First-principles data

We ran RPA@r2SCAN on aluminum orthovanadate (AlVO4) [#13] (remark: doubtful: it includes the strain energy of another functional's geometry) and found that its energy of formation is -2.70 eV per atom.